Simulation summary

La3YAu4Sn4 (C2/m) by BEEF-vdW => average DOS within approximately ±0.4 eV of the Fermi level 0.497 states/eV per atom